1. WMo3N4 (P-3m1, no. 164): LDA density of states within about 0.4 eV of the Fermi level 0.392 states/eV per atom
2. WMo2TaTe8 (Pm, no. 6), fixed WMo2VTe8 cell: PBE+D3(BJ) density of states within about 0.4 eV of the Fermi level 0.323 states/eV per atom
3. Ir2RuPtSi8 (Pmm2, no. 25): r2SCAN density of states within about 0.4 eV of the Fermi level 0.332 states/eV per atom
4. VO2 (P21/c, no. 14): PBE density of states within about 0.4 eV of the Fermi level 0.414 states/eV per atom, spin polarisation near the Fermi level 95.32 %, shear modulus (Hill average) 97.80 GPa, Young's modulus (Hill average) 254.1 GPa, Poisson's ratio (Hill average) 0.299, longitudinal speed of sound in a polycrystal 8.329 km/s
5. HfGe2NbO8 (C222): PBE density of states within about 0.4 eV of the Fermi level 0.240 states/eV per atom
6. TaW3S8 (Pmm2, no. 25), (010) in-plane biaxial strain of -3%, no out-of-plane cell relaxation: rev-vdW-DF2 density of states within about 0.4 eV of the Fermi level 0.289 states/eV per atom, energy relative to the unstrained cell 32.00 meV/atom, mean in-plane stress, positive in tension -9.730 GPa
7. aurostibite (AuSb2): PBE density of states within about 0.4 eV of the Fermi level 0.430 states/eV per atom
8. CoNi7SiGe7 (Cm, no. 8), (100) in-plane biaxial strain of +2.25%: r2SCAN+rVV10 (remark: doubtful: the average over energy may be far from the value at the Fermi level itself, and can even change the other way) density of states within about 0.4 eV of the Fermi level 0.329 states/eV per atom
9. Ni3Au4 (Cm, no. 8), spin-restricted: LDA density of states within about 0.4 eV of the Fermi level 1.344 states/eV per atom
10. TiMo3Co8 (P-4m2, no. 115), (001) in-plane biaxial strain of +2%, no out-of-plane cell relaxation: PBEsol density of states within about 0.4 eV of the Fermi level 1.630 states/eV per atom, spin polarisation near the Fermi level -14.30 %, largest spin moment on one atom 0.665 μB, mean in-plane stress, positive in tension 10.68 GPa
11. TiTa2Al9 (Fmmm, no. 69): vdW-DF-C09 density of states within about 0.4 eV of the Fermi level 0.265 states/eV per atom
12. Cu2PI (P-6m2, no. 187), under 6 GPa pressure: rev-vdW-DF2 density of states within about 0.4 eV of the Fermi level 0.352 states/eV per atom
13. TaSiCSn (P3m1, no. 156), under 15 GPa pressure: WC density of states within about 0.4 eV of the Fermi level 0.650 states/eV per atom
14. YBi2 (Cmce, no. 64), fixed LaBi2 cell: PW91 density of states within about 0.4 eV of the Fermi level 0.455 states/eV per atom
15. Ti3CrMo2N6 (P-6, no. 174), (0001) in-plane biaxial strain of +1.5%, no out-of-plane cell relaxation: RPBE density of states within about 0.4 eV of the Fermi level 0.304 states/eV per atom, spin polarisation near the Fermi level 34.63 %, largest spin moment on one atom 0.928 μB
16. CdCuW2O8 (P2, no. 3): PBE (remark: doubtful) density of states within about 0.4 eV of the Fermi level 0.202 states/eV per atom, largest spin moment on one atom 0.607 μB
17. Ti8C5 (R-3m): RPBE density of states within about 0.4 eV of the Fermi level 0.505 states/eV per atom
18. BaMnZn2 (P4/mmm), no spin: LAK density of states within about 0.4 eV of the Fermi level 1.049 states/eV per atom
19. GdAu3Al7 (R-3c, no. 167): PBEsol+U density of states within about 0.4 eV of the Fermi level 0.197 states/eV per atom, spin polarisation near the Fermi level -4.13 %, largest spin moment on one atom 6.923 μB
20. Ba4ScSbTa2O12 (P4/mmm), +1% uniaxial strain along [110]: r2SCAN density of states within about 0.4 eV of the Fermi level 0.127 states/eV per atom
21. Cu3AgN (Pm-3m): rVV10 (remark: doubtful) density of states within about 0.4 eV of the Fermi level 0.319 states/eV per atom
22. VTi2NbSi8 (Amm2), on the lattice of HfTi2NbSi8: r2SCAN density of states within about 0.4 eV of the Fermi level 0.416 states/eV per atom
23. Fe4Co3Pd (P4/mmm, no. 123), P4/mmm-type order, 33% pairs of dissimilar atoms: PBE density of states within about 0.4 eV of the Fermi level 0.909 states/eV per atom, spin polarisation near the Fermi level -61.46 %, largest spin moment on one atom 2.745 μB
24. Ni2Pt2GeSi3 (Pm, no. 6), under 5 GPa pressure: PBE density of states within about 0.4 eV of the Fermi level 0.288 states/eV per atom